| formula | symmetry | system | method | remark | result |
|---|---|---|---|---|---|
| amorphous phase of In-Ga-Zn-O with 3:1:2 cation stoichiometry | - | O atom (neighbours Zn at 1.95 Å (which has 4 O), In at 2.03 Å (5 O), In at 2.09 Å (5 O)), lower-energy rearrangement of defect-free quenched sample 4, with a broadening of 1 eV, photon energies calibrated to the peak measured for ZnO | r2SCAN with a full core hole | not checked against measurements; a learned potential made the glass | X-ray absorption cross-section σ at O K-edge peak 1 of 3 0.89 Mb; O K-edge XAS peak cross-section (peak 2 of 3) 0.93 Mb; O K-edge absorption cross section at the 3rd of 3 peaks 0.48 Mb |
| TaN (tantalum mononitride) | P-6m2, hexagonal | interstitial O atom (O_i), H2O/H2 atmosphere at 1 bar per gas, in the absence of compound formation | PBEsol on rescaled r2SCAN geometries | not checked against measurements | log₁₀ solubility of O (O/host atomic ratio) at 100 °C -40.9; log₁₀ solubility of O (O/host atomic ratio) at 400 °C -23.9; log₁₀ solubility of O (O/host atomic ratio) at 800 °C -16.0 |
| O vacancy with 2 La in place of 2 Hf beside it near the interface of monoclinic HfO2(001) on amorphous SiO2 | - | 0.7 Å from interface 1 in m-HfO2 | HSE06 | one site in one model; this method missed its lab check | isotropic hyperfine coupling constant A_iso of the 139La nucleus with the most spin density, charge state -1 631.2 MHz |
| CuZrSi | Pnma, orthorhombic | after r2SCAN structural relaxation, unit cell with b < a < c | HSE06 | - | G/A (ballistic) across (111) 0.362 ×10¹⁵ S/m² |
| α-quartz silicon dioxide | - | Sb incorporated on the Si sublattice (Sb_Si), charge 0, spin 1/2, about C1 symmetry, nucleus: Si with 4 O at 1.60 to 1.63 Å, 3.08 Å from the atom with the most spin | DD-PBE0 on HSE06 geometries | - | N↑ − N↓ in the atom's Voronoi cell -0.001 electrons |
| InGaZnO4 in the amorphous phase | - | O atom (neighbours Ga at 1.83 Å (which has 4 O), In at 2.18 Å (6 O), In at 2.21 Å (6 O); 3.71 Å from the defect) at an O vacancy holding one H (charge -1; as H on metal; the missing O was bonded to 1 In and 2 Ga; nearest metals Ga at 1.5 Å, Zn at 1.6 Å, Zn at 2.3 Å, Ga at 2.5 Å and Ga at 3.0 Å) | r2SCAN | such values missed their lab check; a learned potential made the glass; metals trap two of the electrons, and in HSE06 such forms are almost never as stable as charge +1 | nuclear quadrupole coupling constant C_Q of ¹⁷O 4.79 MHz; electric-field-gradient (EFG) asymmetry η 0.39 |
| gaseous Mo(CO)2(PH3)⁺ | - | doublet, cation of: dicarbonyl(phosphine)molybdenum | ωB97X-D3(BJ) | a ground state's spin is unsure | center–ligand internuclear distance R(Mo–C) 1.945 Å; interatomic distance d(Mo-P) 2.400 Å; C–Mo–C valence angle 80 deg; θ_C-Mo-P 88 deg |
| anatase TiO2 | I41/amd | vacancy of Ti, charge -1, spin 1/2, about Cs symmetry, nucleus: O with 2 Ti at 1.79 to 1.82 Å, 2.62 Å from the atom with the most spin, mean of 2 alike | HSE06 | this charge is never the stable one; the state is in doubt | p-projected spin magnetization within the atom's PAW sphere 0.006 electrons |